Calculated properties

## hexagonal lanthanum nickel phosphide (LaNiP) (P6₃/mmc), substitutional oxygen on the phosphorus site, substitution level 1/12
r2SCAN meta-GGA results
lattice constant a: 4.012 Å
unit cell dimension c: 16.59 Å
doped-site bond distance d_avg, averaged over the 3 nearest neighbours: 2.369 Å
change in average atomic volume: 0.576 %

## Al4Zr2C5 (R-3m)
MS-PBEl results
average DOS within approximately ±0.4 eV of the Fermi level: 0.157 states/eV per atom

## tetragonal intermetallic RuPdGa₂ (P4/mmm)
GGA-PBEsol results
average DOS within approximately ±0.2 eV of the Fermi level: 0.253 states/eV per atom
mean magnitude of the group velocity on the Fermi surface: 7.310 10⁵ m/s
Voigt–Reuss–Hill shear modulus: 70.22 GPa
Young's modulus (Voigt–Reuss–Hill average): 187.8 GPa
c11: 280.1 GPa
c12: 160.4 GPa

## Ruddlesden-Popper dibarium stannate (I4/mmm), substitutional carbon on the oxygen site (next to 1 Sn), with 12.5% carbon
HSE06 hybrid DFT results
lattice constant a: 4.204 Å
unit cell dimension c: 13.48 Å
mean separation between the doped site and its nearest neighbour (NN): 2.189 Å
change in average atomic volume: 4.179 %

## CaPdGe (P21/c), (010) surface, 5.7 Å film
r2SCAN meta-GGA results
WF: 3.56 eV

## Cs4CdHgTe4 (I222)
PBEsol+D3 results
harmonic average of the effective mass of holes over crystal directions: 1.334 m₀

## HfTiNiSi2 (I-4m2)
HSE06 hybrid DFT results
theoretical band-gap energy: 0.00 eV

## HfPdCuGa (F-43m), Zr substituting for Hf, 1 in 8
rev-vdW-DF2 results
remark: doubtful: it includes the strain energy of another functional's geometry
substitutional energy: -0.01 eV

## Hf6ZrCN6 (R3m), neutral C-on-N antisite (site 2 of 6), 56-atom cell, from the pure elements
OFR2 results
remark: doubtful: it includes the strain energy of another functional's geometry
formation enthalpy: 1.21 eV

## tetragonal intermetallic AuAgIn₄ (P4/mmm), (101) slab, 11.3 Å thick film
DFT-LDA results
WF: 4.25 eV

## tetragonal intermetallic Mg₅Au₃ (I4/mcm)
HSE06 hybrid DFT results
average DOS within approximately ±0.4 eV of the Fermi level: 0.222 states/eV per atom

## monoclinic intermetallic Ti₄CoAl₃ (Cm), (010) slab, 7.5 Å thick film
rev-vdW-DF2 results
remark: doubtful: it includes the strain energy of another functional's geometry
surface formation energy: 1.97 J/m2

## monoclinic intermetallic La₂PtSn₂ (C2/m)
rVV10 results
remark: doubtful: it includes the strain energy of another functional's geometry
heat of formation: -0.91 eV/atom

## tetragonal magnesium zinc selenide (MgZn₂Se₃) (I4̄m2), (100) slab, 6.1 Å thick film
HSE03 results
remark: doubtful: it includes the strain energy of another functional's geometry
surface formation energy: 0.43 J/m2

## trigonal lithium rhodium selenide (LiRhSe₂) (P3̄m1)
PET-MAD-S 1.6 (machine-learned potential) results
c44: 30.01 GPa
νH: 0.270
polycrystalline longitudinal elastic wave velocity vl: 4.203 km s⁻¹
polycrystalline shear wave velocity: 2.358 km s⁻¹
elastic Debye temperature θD: 299.0 K

## rhombohedral lead cadmium tin sulfide (Pb₃CdSnS₅) (R3m), (112̄0) slab, 4.1 Å thick film
vdW-DF2 results
remark: doubtful: it includes the strain energy of another functional's geometry
surface formation energy: 0.20 J/m2